r2SCAN+rVV10 predicts that Cs2NaCrP2 (space group Ibam) has a volume of 28.3 Å³/atom. HSE06 gives La2LuCl9 (space group P63/m) a volume of 25.8 Å³/atom. r²SCAN gives CsTaTe3 (space group Ima2) a density of 5.93 g/cm³, an energy above competing phases of 53 meV/atom, a cohesive energy of 3.80 eV/atom and a states at Fermi level of 0.202 per eV per atom. r2SCAN+U gives βII-Li2FeSiO4 a density of 3.27 g/cm³ and an energy above competing phases of -24 meV/atom. r2SCAN+U fit to orders, Monte Carlo predicts that NiMnAl2O6 (space group R3) (transition: Curie) has a Curie temperature by the fit to orders of 136 K. HSE06 gives BiOSe (space group C2/m) a calculated least direct gap of 1.28 eV. PBE predicts that Mn2Au (space group I4/mmm) (transition: Néel) has an energy of disordered spins above the order of 304 meV per spin, a share of their size that disordered spins keep of 99 % and a change of pressure as the spins disorder of 2.2 GPa. r²SCAN predicts that NaSrCu2P2 (space group P63/mmc) has a formation energy of -0.66 eV/atom. r2SCAN+D4 predicts that PCl4 (space group Cm) has a calculated band gap of 2.66 eV. HSE06 with spin-orbit coupling gives SrMg2Bi2 (space group P-3m1) a calculated band gap of 0.48 eV. r2SCANh predicts that CuZn2GaSe4 (space group Pmn21) has a volume of 22.3 Å³/atom. PBE predicts that Rb2CuTaSe4 (space group Fddd) has a density of 4.63 g/cm³ and a cohesive energy of 3.94 eV/atom.